With r2SCAN+rVV10, we obtain for the reaction O-H* + HfCl4 → O-HfCl3* + HCl (first ligand exchange) on Si(111), with one OH on each top Si atom (1.15 nm² surface cell) (remark: the saddle covers only part of the step) a zero-point energy correction to the activation energy from the adsorbed state of -0.02 eV and a zero-point energy correction to the transition-state energy relative to the separated reactants of 0.03 eV.
With r2SCAN+rVV10, we obtain for the etch step (*N)2(*NH)Si(OH) + HF(g) + H2O(g) → (*N)2SiF(OH)···*NH2 + H2O(g) (HF adding across the Si-N back bond (to *NH), with H2O as the proton's relay) on (0001)-oriented β-Si3N4 covered by NH2 and NH species at respective areal densities of 6.0 and 6.0 per nm² (1.50 nm² surface cell) a ZPE correction to the activation energy from the adsorbed state of -0.12 eV, a ZPE correction to the transition-state energy relative to the separated reactants of 0.07 eV, a vibrational zero-point term in the energy of co-adsorption of both unreacted molecules of 0.19 eV and a zero-point energy correction to the reaction energy from separated reactants to separated products of 0.12 eV.
With r2SCAN+rVV10, we obtain for the reaction NH2* + H* → NH3(g) (recombinative desorption) at an adatom and the nearest rest atom (N-H and In-NH2) on InN(0001)-(2×2) with N_ad atoms on an otherwise H-covered surface (1.30 nm² surface cell) a ΔZPE‡ of -0.11 eV.
Calculations on the reaction O-AlMe(OiPr)* + H2O → O-Al(OH)(OiPr)* + CH4 (co-reactant's ligand exchange; following O-H* + AlMe2(OiPr) → O-AlMe(OiPr)* + CH4; the grafted Al is bonded to one O and one OH of the surface) on α-Al2O3(0001), hydroxylated, 15.3 bridging OH groups/nm² (1.37 nm² surface cell) with r2SCAN+rVV10 yield a zero-point energy correction to the activation energy from the adsorbed state of -0.11 eV, a zero-point energy correction to the transition-state energy relative to the separated reactants of 0.01 eV, a ZPE contribution to the adsorption energy of the precursor state before reaction of 0.12 eV and a zero-point energy correction to the reaction energy from the separated reactants to the separated products of 0.05 eV.
Calculations on the ligand transfer F* + SOCl2 → Cl* + SOFCl, which hands Cl to a top Hf atom (originally bonded to 5 F and 1 O) on non-crystalline HfO2 with 6.7 F atoms per square nanometre (1.19 nm² surface cell) with r2SCAN+rVV10 (remark: one patch of a glass that a learned potential made; the surface is metastable, as it has a lower form) yield a zero-point correction to the activation barrier from the adsorbed state of -0.03 eV, a zero-point energy correction to the transition-state energy, relative to the separated reactants of 0.00 eV, a zero-point energy contribution to the adsorption energy prior to reaction of 0.03 eV and a zero-point energy correction to the reaction energy, from separated reactants to separated products of 0.01 eV.
Calculations on the reaction Cl* + H* → HCl(g) (recombinative desorption) at an atom of a step's edge and a top atom bonded to it (C-Cl and Si-H) on otherwise H-covered 4H-SiC(0001) with bilayer steps (2.62 nm² cell) with r2SCAN+rVV10 (remark: other bonds change too; the saddle covers only part of the step; the surface rearranged as it relaxed) yield a ΔZPE‡ of -0.12 eV.
With r2SCAN+rVV10, we obtain for the etch step (*Ge)(*GeH)(*Si)SiH + H2O(g) + H2O(g) → (*Ge)(*GeH)(*Si)Si(OH) + H2(g) + H2O(g) (H2O replacing H, with a second H2O as the proton's relay) on Si0.5Ge0.5(100)-(2×1), with one H on each dimer atom (at a site where one Si atom starts bonded to H at 1.49, Si at 2.36, Ge at 2.40, Ge at 2.45 Å, 1.22 nm² cell) (remark: one random arrangement of the alloy) a zero-point correction to the activation barrier from the adsorbed state of -0.06 eV, a zero-point energy correction to the transition-state energy, relative to the separated reactants of 0.08 eV, a ZPE correction to ΔE_coads of both molecules before reaction of 0.14 eV and a zero-point energy correction to the reaction energy, from separated reactants to separated products of -0.14 eV.
With r2SCAN+rVV10, we obtain for the etch step (*O)GeF3 + H2O(g) → *OH + GeF3(OH)(g) (H2O breaking the last Ge-O back bond; once the site has reacted with 2 HF; Ge in place of the reacting Si atom; the site also has a dative bond to *OH) on α-cristobalite SiO2(101) with 4.9 single silanols per nm² (1.63 nm² cell) a ZPE correction to the activation energy from the adsorbed state of -0.11 eV, a ZPE correction to the transition-state energy relative to the separated reactants of 0.01 eV, a zero-point contribution to the adsorption energy of the reactant of 0.12 eV and a zero-point energy correction to the reaction energy from separated reactants to separated products of 0.01 eV.
Calculations on the reaction O-H* + O-HfCl3* → (O)2HfCl2* + HCl (later ligand exchange; following O-H* + HfCl4 → O-HfCl3* + HCl; the grafted Hf is bonded to one O and two OH of the surface) on hydroxylated hexagonal La2O3(0001) with a surface OH concentration of 10.0 × 10¹⁴ cm⁻² (1.20 nm² surface cell) with r2SCAN+rVV10 (remark: the saddle may be that of another motion) yield a ΔZPE‡ of -0.14 eV.
With r2SCAN+rVV10, we obtain for the reaction P (second layer) + Si (top layer) → P (top layer) + Si (second layer) (direct exchange between the top two layers; the two bonded atoms swap places directly, with no adatom or vacancy to help) on 2×1 reconstruction of the clean Si(001) surface (2.36 nm² surface cell) (remark: a bare dimer is flat rather than buckled in some state; its electronic state is in doubt) a ΔZPE‡ of -0.04 eV.
With r2SCAN+rVV10, we obtain for the reaction SiH2Cl2(g) → SiHCl2* + H* (dissociative adsorption) at the two atoms of one dimer (bare Si and bare Si) on clean Si(001)-2×1 with a single Sn atom at the nearest non-bonded equivalent surface site (2.36 nm² surface cell) a zero-point energy correction to the activation energy from the adsorbed state of -0.02 eV, a zero-point energy correction to the transition-state energy relative to the separated reactants of -0.01 eV, a ZPE contribution to the adsorption energy of the precursor state before reaction of 0.01 eV and a ZPE(product) − ZPE(separated reactants) of 0.02 eV.
With r2SCAN+rVV10, we obtain for the reaction Mg(C5H5)2(g) → MgC5H5* + C5H5* (dissociative adsorption; MgC5H5 goes to the Ga atom and C5H5 to the As atom) at two top atoms that surface each other across a trough (bare Ga and bare As) on clean GaAs (110) (1.35 nm² surface cell) a zero-point correction to the activation barrier (from an intermediate) of -0.02 eV, a zero-point energy correction to the transition-state energy relative to the separated reactants of -0.02 eV, a ZPE contribution to the adsorption energy of the precursor state before reaction of 0.00 eV and a ZPE(product) − ZPE(separated reactants) of -0.01 eV.